* an isolated pair of neutral H and Xe atoms, lowest electronic state found, head-on collision, by centre-of-mass energy: scalar-relativistic ωB97M-V (remark: not checked against measurements) minimum approach distance at an energy of 1 eV 1.859 angstrom, minimum approach distance at an energy of 3 eV 1.472 angstrom, minimum approach distance at an energy of 10 eV 1.118 angstrom, minimum approach distance at an energy of 30 eV 0.839 angstrom, minimum approach distance at an energy of 100 eV 0.568 angstrom, minimum approach distance at an energy of 300 eV 0.3684 angstrom
* an isolated pair of neutral Zr and Cd atoms, lowest electronic state found, head-on collision, by centre-of-mass energy: scalar-relativistic MP2 (remark: not checked against measurements) minimum approach distance at an energy of 1000 eV 0.691 angstrom, minimum approach distance at an energy of 3000 eV 0.4878 angstrom
* neutral Cr atom interacting with a neutral Ir atom in vacuum, lowest electronic state found, head-on collision, vs. center-of-mass energy: scalar-relativistic PBE0 (remark: not checked against measurements) minimum approach distance at an energy of 300 eV 0.850 angstrom, minimum approach distance at an energy of 1000 eV 0.640 angstrom, minimum approach distance at an energy of 3000 eV 0.4608 angstrom
* an isolated pair of neutral Ti and In atoms, lowest electronic state found, head-on collision, by centre-of-mass energy: scalar-relativistic MP2 (remark: not checked against measurements) minimum approach distance at an energy of 1000 eV 0.605 angstrom, minimum approach distance at an energy of 3000 eV 0.418 angstrom